We ran r2SCAN+rVV10 on C10H10Cl4N4Zn [C2/c] and found that its distance to the next valence band is 0.00 eV.
When C12H8N2O7S [Cc, monoclinic] is calculated with r2SCAN+rVV10, the distance to the next valence band is 0.00 eV.
When BaMgBiH [P3m1, trigonal] is calculated with r2SCAN+rVV10, the distance to the next valence band is 0.05 eV.
We ran r2SCAN meta-GGA on YAgF4 [P4/mmm, tetragonal] and found that its distance to the next valence band is 0.00 eV.
We ran r2SCAN meta-GGA on Pr2MoO6 [I41/acd] and found that its distance to the next valence band is 0.00 eV.
When LiAgMgCl4 [Imma, orthorhombic] is calculated with r2SCAN meta-GGA, the distance to the next valence band is 0.03 eV.
We ran r2SCAN meta-GGA on Ag5VS4Br2 [Amm2] and found that its distance to the next valence band is 0.07 eV.
When Ba3Ho4O9 [R32, rhombohedral] is calculated with r2SCAN meta-GGA, the distance to the next valence band is 0.03 eV.
We ran r2SCAN+rVV10 on C4H18B12 [C2/c, monoclinic] and found that its distance to the next valence band is 0.00 eV.
When Cs2SrAs2O6 [R-3m, rhombohedral] is calculated with r2SCAN meta-GGA, the distance to the next valence band is 0.72 eV.
We ran r2SCAN+rVV10 on C9H11BrN2O4 [P21] and found that its distance to the next valence band is 0.00 eV.
We ran r2SCAN+rVV10 on FrAs4O6Br [P6/mmm] and found that its distance to the next valence band is 0.55 eV.
We ran r2SCAN meta-GGA on CaZnO2 [P3121, trigonal] and found that its distance to the next valence band is 0.00 eV.
We ran r2SCAN+rVV10 on Cu2PtCl6 [R-3] and found that its distance to the next valence band is 0.00 eV.
We ran r2SCAN+rVV10 on Sr8P5Cl [I-4] and found that its distance to the next valence band is 0.00 eV.
We ran r2SCAN meta-GGA on Ba2GaHP4O14 [P-1, triclinic] and found that its distance to the next valence band is 0.07 eV.
When Rb2RaBr4 [I-42d, tetragonal] is calculated with r2SCAN+rVV10, the distance to the next valence band is 0.00 eV.
When AgScS2 [C2/m, monoclinic] is calculated with r2SCAN meta-GGA, the distance to the next valence band is 0.49 eV.
We ran r2SCAN+rVV10 on Rb2TmInI6 [R-3, rhombohedral] and found that its distance to the next valence band is 0.79 eV.
When RbBeScTe3 [Cmcm, orthorhombic] is calculated with r2SCAN+rVV10, the distance to the next valence band is 0.20 eV.
When AlNbO4 [P2/c, monoclinic] is calculated with r2SCAN meta-GGA, the distance to the next valence band is 0.00 eV.
We ran r2SCAN+rVV10 on Rb2SmInI6 [R3, rhombohedral] and found that its distance to the next valence band is 0.95 eV.
We ran r2SCAN meta-GGA on Cs2AgSc3F12 [R-3m, rhombohedral] and found that its distance to the next valence band is 0.00 eV.
When Ca2Sb2O7 [Imma, orthorhombic] is calculated with r2SCAN meta-GGA, the distance to the next valence band is 0.02 eV.
When K5TaO4Cl2 [Amm2] is calculated with r2SCAN meta-GGA, the distance to the next valence band is 0.00 eV.
When C11H5F4NO [P-1, triclinic] is calculated with r2SCAN+rVV10, the distance to the next valence band is 0.01 eV.
When KNa3Au2P2 [Pm, monoclinic] is calculated with r2SCAN meta-GGA, the distance to the next valence band is 0.25 eV.
When Sb2TeS2 [R-3m, rhombohedral] is calculated with r2SCAN+rVV10, the distance to the next valence band is 0.27 eV.
When KHfO(AsO4) [C2/c] is calculated with r2SCAN meta-GGA, the distance to the next valence band is 0.20 eV.
When Ti2Rh2SbAs [Pm, monoclinic] is calculated with r2SCAN meta-GGA, the distance to the next valence band is 0.00 eV.
We ran r2SCAN+rVV10 on KLaMgBr6 [P-31c, trigonal] and found that its distance to the next valence band is 0.00 eV.
When K2Zn2Te2S [C2/m, monoclinic] is calculated with r2SCAN+rVV10, the distance to the next valence band is 0.15 eV.